MgNiO₆Pt₂ (space group R3), temperature: 300; r2SCAN+U (remark: without scattering by spins); r2SCAN+U Boltzmann-transport lattice thermal conductivity κl along the highest-κ direction at 300 K: 41.07 W/m-K; orientation-averaged κph at 300 K with all elements monoisotopic (Boltzmann transport, r2SCAN with a Hubbard U correction): 38.37 W/m-K; lattice thermal conductivity along the a axis at 300 K from the Boltzmann transport equation with r2SCAN+U: 36.19 W/m-K; κ_lat,b (300 K, BTE, r²SCAN+U): 36.19 W/m-K; r²SCAN+U Boltzmann transport lattice thermal conductivity κ_lat along [001] at 300 K: 41.07 W/m-K
Al4O3(AsO4)2 (space group P-1); r2SCAN+D4; calculated density: 3.20 g cm⁻³; energy relative to the most stable decomposition products: 74 meV per atom
Nb₂O₉V₄ (space group P3̄c1); HSE06, on the structure from r2SCAN+U; high-frequency dielectric constant (HSE06): 10.00
CN₂Si₂Zn (space group I4̄m2); DFT (r2SCAN); calculated minimum vertical gap between the valence and conduction bands: 2.57 eV
ScTc2 (space group Fd-3m); DFT (r2SCAN); calculated density: 7.94 g cm⁻³; energy relative to the most stable decomposition products: 35 meV per atom; cohesive energy Ec: 5.80 eV atom⁻¹; density of states at the Fermi energy: 0.92 per eV per atom
Ga₂O₅Sr₂ (space group Pbca); DFT (r2SCAN); static dielectric constant ε0: 11.2
AlAs₄CuSi₂ (space group Pc); DFT (r2SCAN); magnetization M: 0.00 μ_B/atom
AgCu₂Se₄Ta (space group P4̄2m), temperature: 300; Boltzmann equation in PET-MAD, on a structure that the potential relaxed and DFT didn't; coherence fraction κC/κL at 300 K (MLIP, BTE): 4.71 %; MLIP-BTE ratio of four-phonon to total scattering for heat-conducting modes at T = 300 K: 34.9 %; phonon mean free path at 50% cumulative lattice thermal conductivity at 300 K (BTE, machine-learning potential): 42.4 nm; lattice thermal conductivity κa at 300 K (Boltzmann transport, ML potential): 1.58 W/m-K; b-axis lattice thermal conductivity at 300 K (machine-learned interatomic potential, phonon BTE): 1.58 W/m-K; κL,c(300 K) from MLIP + phonon BTE: 1.19 W/m-K